Within the Bethe-Salpeter equation for an X-ray absorption spectrum (on r2SCAN's bands), nitrosyl fluoride (NOF) (P212121) (element: N) is found to have a σ_abs at the first N K-edge XAS peak (BSE) of 8.36 Mb.